Calculated properties

Q: What does PBEsol+DMFT give for MnCoAl2 in P4/mmm (on the lattice of MnCoZn2)?
A: The maximum long-time d-shell magnetic moment in the paramagnetic phase is 2.558 μB and the largest instantaneous d-shell magnetic moment is 2.928 μB.